First-principles data

- Cu-Zn-Al compound Cu3Zn2Al (Cmmm, orthorhombic): HSE06 (remark: without LO-TO splitting) highest-frequency Γ mode without LO–TO splitting 286 cm-1
- Zn7Se6Te (Imm2, orthorhombic): r2SCAN+D3(BJ)-ATM cell volume per atom 23.2 Å^3/atom